Calculated properties

r2SCAN, from the Fermi surface run on LuB3C (space group P4/mbm, no. 127) finished: mean plasma frequency = 5.36 eV